First-principles data

compound, case, functional, remark, molecular adsorption energy (negative if bound) [eV]
bare TiN(100) surface, "W(CO)6 adsorbed on a full inhibitor layer of butanethiol (bound by BuSH → C4H9S* + ½ H2; 5.6 per nm²), 1.78 nm² cell", rev-vdW-DF2//r2SCAN+rVV10, not checked against measurements; its electronic state is in doubt; the reference layer relaxed to a lower form, -0.26
"Ru (0001), bare", "trichloro(cyclopentadienyl)hafnium adsorbed on a full inhibitor layer of aniline (bound by aniline → C6H6N* + ½ H2; 1.9 per nm²), 1.57 nm² cell", optB88-vdW//r2SCAN+rVV10, not checked against measurements, -2.17
"OH- and NH-terminated β-Si3N4(0001) (6.0 OH/nm², 6.0 NH/nm²)", "3-hexyne adsorbed, 1.50 nm² cell", ωB97M-V//r2SCAN+rVV10, not checked against measurements; the slab has a lower form, -0.69
amorphous SiO2 with 4.1 OH/nm², "bis(ethylcyclopentadienyl)ruthenium adsorbed on a full inhibitor layer of butyl(dimethylamino)dimethylsilane (bound by SiMe2(nBu)(NMe2) + H* → SiC6H15* + C2H7N; 2.1 per nm²), 1.45 nm² cell", r2SCAN+rVV10, not checked against measurements; one patch of a glass that a learned potential made; the slab has a lower form, -0.73
amorphous Al2O3 with 7.2 OH per nm², "tetrakis(dimethylamido)hafnium adsorbed on a full inhibitor layer of ethanol (bound by EtOH + OH* → C2H5O* + H2O; 5.4 per nm²), 1.11 nm² cell", optB88-vdW//r2SCAN+rVV10, not checked against measurements; one patch of a glass that a learned potential made; the slab has a lower form, -1.06
amorphous HfO2 with 6.7 OH/nm², "methoxo(methyl)bis(methylcyclopentadienyl)hafnium adsorbed on a full inhibitor layer of (dimethylamino)trimethylsilane (bound by SiMe3(NMe2) + H* → SiC3H9* + C2H7N; 2.5 per nm²), 1.19 nm² cell", r2SCAN+rVV10, not checked against measurements; includes a rearrangement of the surface; one patch of a glass that a learned potential made, -0.82
bare W(110), "HfCl4 adsorbed on a full inhibitor layer of benzaldehyde (bound by benzaldehyde → C7H5O* + ½ H2; 2.0 per nm²), 1.48 nm² cell", rev-vdW-DF2//r2SCAN+rVV10, "not checked against measurements; the inhibitors move aside, over an unknown barrier", -1.23
"Mo (110), bare", "HfCl4 adsorbed on a full inhibitor layer of ethanol (bound by EtOH → C2H5O* + ½ H2; 5.9 per nm²), 1.54 nm² cell", rev-vdW-DF2//r2SCAN+rVV10, not checked against measurements, -0.39
clean C54-TiSi2(001) surface, "bis(dimethylamino)dimethylsilane adsorbed, 1.57 nm² cell", r2SCAN+rVV10, not checked against measurements; the slab has a lower form, -1.28